fluorite CdF2 [Fm-3m] was studied in GGA-PBE, where its formation energy equals -2.18 eV atom⁻¹. In experiments on it, the formation enthalpy is -700.4 kJ/mol (C1 (fluorite), 298.15 K).